Sr-Pt-Zn compound SrPtZn (P-6m2, No. 187), (11-20) facet, 8.6 Å thick by r2SCAN+rVV10 → surface energy 1.09 J/m²
IrNi (I41/amd), (001) surface, 9.3 Å film by PBEsol → surface energy 3.29 J/m²
Ba-Pd-Zn compound BaPdZn₂ (Cmcm, No. 63), (0 0 1) facet, 15.1 Å thick by LDA (remark: doubtful: it includes the strain energy of another functional's geometry) → surface energy 0.84 J/m²
(0 0 1)-oriented GeO₂ surface (C2/m, No. 12), 15.1 Å thick by r2SCAN → surface energy 0.71 J/m²
Ag3CuIn (Pnma), (100) surface, 13.9 Å film by HSE06 (remark: doubtful: it includes the strain energy of another functional's geometry) → surface energy 1.03 J/m²
CsGaBr4 (Pnma), (100) surface, 12.2 Å film by HSE06 → surface energy 0.05 J/m²
TiIrCoGe (I-4m2), (100) surface, 5.8 Å film by HISS (remark: doubtful: it includes the strain energy of another functional's geometry) → surface energy 2.85 J/m²
Hf-V-Ga compound HfV₂Ga₄ (I4/mmm, No. 139), (1 0 1) facet, 4.0 Å thick by HSEsol (remark: doubtful: it includes the strain energy of another functional's geometry) → surface energy 1.77 J/m²
La-Ag-Zn compound LaAg₂Zn (R-3m, No. 166), (11-20) facet, 4.6 Å thick by r2SCAN+SOC (remark: doubtful: it includes the strain energy of another functional's geometry) → surface energy 0.94 J/m²
Sr-Mg-Pd-Ga compound SrMgPd₂Ga (I-4m2, No. 119), (1 0 0) facet, 6.3 Å thick by LDA (remark: doubtful: it includes the strain energy of another functional's geometry) → surface energy 1.09 J/m²
B19 WIr (Pmma), (001) surface, 19.2 Å film by PBEsol → surface energy 2.86 J/m²
PbSnO3 (R-3), (11-20) surface, 8.2 Å film by HSE06 → surface energy 0.61 J/m²
(1 0 0)-oriented ZnMg₂SSe₂ surface (Cmc2₁, No. 36), 12.3 Å thick by HISS+SOC (remark: doubtful: it includes the strain energy of another functional's geometry) → surface energy 0.52 J/m²
Co-Pd-Ni compound Co₂PdNi (I-4m2, No. 119), (1 0 0) facet, 5.4 Å thick by PET-OMat-S (machine-learned potential) → surface energy 2.16 J/m²
Mo-Pt-Ag compound MoPt₂Ag (P4/mmm, No. 123), (1 1 0) facet, 5.9 Å thick by WC (remark: doubtful: it includes the strain energy of another functional's geometry) → surface energy 2.45 J/m²
(10-10)-oriented Sc₃As₂S surface (P-3m1, No. 164), 16.3 Å thick by optPBE-vdW (remark: doubtful: it includes the strain energy of another functional's geometry) → surface energy 1.88 J/m²